Q: What does DD-RSH-CAM give for Sb on C's site in Si2CN4 (space group Aea2)?
A: The minimum Sb–N interatomic distance in charge state +1 is 1.94 angstrom, the off-centre displacement of the Sb atom at charge +1 is 1.44 angstrom, the minimum Sb–N interatomic distance in charge state 0 is 1.93 angstrom, the off-centre displacement of the Sb atom at charge 0 is 1.05 angstrom, the minimum Sb–N interatomic distance in charge state -1 is 1.88 angstrom and the off-centre displacement of the Sb atom at charge -1 is 0.93 angstrom.